DFT results

Crystal  Symmetry  Case  Theory  Result
Hf₁₀Ga₆N  P3̄1m  -  DFT (r2SCAN)  volume 18.2 Å³/atom
(110)-oriented L21-TiNi₂Al surface  -  4.1 Å thick  DFT (PBEsol)  work function 4.36 eV
Y5Rh2Au  Fmmm  neutral Rh vacancy, 32-atom cell  HSE12  density of states within about 0.4 eV of the Fermi level 0.648 states/eV per atom
Y3Ru2Zn  P4/mmm  -  DFT (LDA)  density of states within about 0.2 eV of the Fermi level 0.647 states/eV per atom